formula, case, method, remark, result
phosphosilicate glass (PSG) with P:Si = 1:8 (Si32P4O74 model), "one Kr atom, static, min.-energy site, 1 cell, d(center–nearest atom) = 3.08 Å in pristine glass, min. contact d(Kr···O) = 3.18 Å", r²SCAN+rVV10, the glass is a bond-switching model, Bader charge of Kr 0.02 e; largest displacement of an atom of the glass 0.12 Å; strain energy of the glass 0.01 eV
"hydrogenated amorphous silicon carbide (a-SiC:H, 42 at.% H, Si40C44H60 cell)", "one Kr atom, bottleneck in one amorphous cell, ringed by 9 Si and 9 C atoms, centred 1.42 Å from the closest atom of the unperturbed matrix, shortest contact d(Kr–H) = 2.16 Å, at the TS", r²SCAN+rVV10, the glass is a bond-switching model, Bader charge of Kr 0.00 e; largest displacement of an atom of the glass 1.51 Å; strain energy of the glass 1.73 eV
carbon-bridged OSG (SiCOH) with bridging CH2:O = 1:3 (model Si32C16O48H32), "one Kr atom, static, min.-energy site, 1 cell, d(center–nearest atom) = 3.37 Å in pristine glass, min. contact d(Kr···H) = 3.39 Å", r²SCAN+rVV10, the glass is a bond-switching model, Bader charge of Kr 0.00 e; largest displacement of an atom of the glass 0.02 Å; strain energy of the glass 0.00 eV
densified amorphous SiO2, "one Kr atom, at one cell's bottleneck, in a ring of 8 Si and 8 O atoms, centred 1.69 Å from the nearest atom of the undisturbed glass, closest contact Kr to O 2.60 Å, at the transition state", r²SCAN+rVV10, the glass is a bond-switching model, Bader charge of Kr 0.02 e; largest displacement of an atom of the glass 1.03 Å; strain energy of the glass 1.30 eV; strain energy that stays once the gas is removed 0.08 eV
Si2N2O with an amorphous structure, "one Kr atom, at one cell's bottleneck, in a ring of 5 Si, 4 N and 1 O atoms, centred 2.04 Å from the nearest atom of the undisturbed glass, closest contact Kr to Si 2.46 Å, at the transition state", r²SCAN+rVV10, a learned potential made the glass, Bader charge of Kr -0.05 e; largest displacement of an atom of the glass 0.56 Å; strain energy of the glass 1.88 eV
fluorosilicate glass (SiOF) with 7% F (modelled as Si36F8O68), "one Kr atom, at one cell's bottleneck, in a ring of 8 Si and 8 O atoms, centred 2.41 Å from the nearest atom of the undisturbed glass, closest contact Kr to O 2.83 Å, at the transition state", r²SCAN+rVV10, the glass is a bond-switching model, Bader charge of Kr 0.02 e; largest displacement of an atom of the glass 0.56 Å; strain energy of the glass 0.47 eV
Si30C10O55H30 model of organosilicate glass (SiCOH) with a methyl-to-silicon ratio of 1:3, "one Kr atom, bottleneck in one amorphous cell, ringed by 11 Si and 11 O atoms, centred 1.21 Å from the closest atom of the unperturbed matrix, shortest contact d(Kr–H) = 2.64 Å, at the TS", r²SCAN+rVV10, the glass is a bond-switching model, Bader charge of Kr 0.01 e; largest displacement of an atom of the glass 1.69 Å; strain energy of the glass 0.60 eV
HfO2 with an amorphous structure, "one Kr atom, saddle point at a single cell's diffusion bottleneck, in an Hf6O6 ring, centered 0.78 Å from the closest atom of the guest-free glass, closest contact d(Kr–O) = 2.44 Å", r²SCAN+rVV10, a learned potential made the glass; bonds of the glass change; a lower path may be missing, Bader charge of Kr 0.06 e; largest displacement of an atom of the glass 1.95 Å; strain energy of the glass 4.44 eV
amorphous Al2O3, "one Kr atom, at one cell's lowest site, centred 2.48 Å from the nearest atom of the undisturbed glass, closest contact Kr to O 2.71 Å, at rest", r²SCAN+rVV10, a learned potential made the glass, Bader charge of Kr -0.01 e; largest displacement of an atom of the glass 0.29 Å; strain energy of the glass 0.32 eV
amorphous SiOCN network in which 11% of the atoms are hydrogen (simulation cell Si40O40N18C10H14), "one Kr atom, static, min.-energy site, 1 cell, d(center–nearest atom) = 2.99 Å in pristine glass, min. contact d(Kr···H) = 3.00 Å", r²SCAN+rVV10, the glass is a bond-switching model, Bader charge of Kr 0.01 e; largest displacement of an atom of the glass 0.97 Å; strain energy of the glass -0.01 eV
AlN with an amorphous structure, "one Kr atom, static, min.-energy site, 1 cell, d(center–nearest atom) = 0.79 Å in pristine glass, min. contact d(Kr···Al) = 2.55 Å", r²SCAN+rVV10, a learned potential made the glass; bonds of the glass change, Bader charge of Kr -0.14 e; largest displacement of an atom of the glass 2.09 Å; strain energy of the glass 1.65 eV; strain energy that stays once the gas is removed 1.19 eV
Si4O5N2 with an amorphous structure, "one Kr atom, transition state at the bottleneck of one cell, in a ring of 7 Si, 3 N and 4 O atoms, centered 2.1 Å from the nearest atom of the unperturbed glass, shortest contact Kr–O 2.56 Å", r²SCAN+rVV10, a learned potential made the glass, Bader charge of Kr 0.01 e; largest displacement of an atom of the glass 0.62 Å; strain energy of the glass 1.47 eV
"hydrogenated amorphous silicon nitride (a-SiN:H, 20 at.% H, Si44N62H26 supercell)", "one Kr atom, bottleneck in one amorphous cell, ringed by 9 Si and 9 N atoms, centred 1.71 Å from the closest atom of the unperturbed matrix, shortest contact d(Kr–H) = 2.30 Å, at the TS", r²SCAN+rVV10, the glass is a bond-switching model, Bader charge of Kr 0.00 e; largest displacement of an atom of the glass 0.90 Å; strain energy of the glass 0.92 eV
hydrogenated amorphous carbon (a-C:H) with 36% H (modelled as C96H54), "one Kr atom, at one cell's lowest site, centred 2.89 Å from the nearest atom of the undisturbed glass, closest contact Kr to H 2.90 Å, at rest", r²SCAN+rVV10, the glass is a bond-switching model, Bader charge of Kr 0.00 e; largest displacement of an atom of the glass 0.01 Å; strain energy of the glass 0.00 eV
amorphous sp²-BN, "one Kr atom, static, min.-energy site, 1 cell, d(center–nearest atom) = 3.13 Å in pristine glass, min. contact d(Kr···B) = 3.16 Å", r²SCAN+rVV10, the glass is a bond-switching model, Bader charge of Kr 0.00 e; largest displacement of an atom of the glass 0.07 Å; strain energy of the glass 0.02 eV
Si3N4 with an amorphous structure, "one Kr atom, static, min.-energy site, 1 cell, d(center–nearest atom) = 2.64 Å in pristine glass, min. contact d(Kr···N) = 2.82 Å", r²SCAN+rVV10, a learned potential made the glass, Bader charge of Kr -0.02 e; largest displacement of an atom of the glass 0.24 Å; strain energy of the glass 0.28 eV
"Si28B6P4O75 glass (a borophosphosilicate with Si, B and P in the atomic proportions 14:3:2)", "one Kr atom, static, min.-energy site, 1 cell, d(center–nearest atom) = 3.06 Å in pristine glass, min. contact d(Kr···O) = 3.18 Å", r²SCAN+rVV10, the glass is a bond-switching model, Bader charge of Kr 0.02 e; largest displacement of an atom of the glass 0.13 Å; strain energy of the glass 0.01 eV
porous low-k organosilicate glass (SiCOH) with two methyl groups per three Si atoms (simulated as Si27C18O45H54), "one Kr atom, at the transition state in the bottleneck of one simulation cell, centered 3.04 Å from the nearest atom of the unperturbed glass, shortest contact Kr···H 3.08 Å", r²SCAN+rVV10, "the glass is a bond-switching model; what the saddle joins is unconfirmed; a lower path may be missing; the top is approximate, as no saddle converged", Bader charge of Kr 0.00 e; largest displacement of an atom of the glass 0.08 Å; strain energy of the glass 0.00 eV
ZrO2 with an amorphous structure, "one Kr atom, saddle point at a single cell's diffusion bottleneck, in an Zr5O5 ring, centered 1.79 Å from the closest atom of the guest-free glass, closest contact d(Kr–O) = 2.52 Å", r²SCAN+rVV10, a learned potential made the glass; bonds of the glass change; a lower path may be missing, Bader charge of Kr 0.01 e; largest displacement of an atom of the glass 3.04 Å; strain energy of the glass 4.16 eV; strain energy that stays once the gas is removed 2.97 eV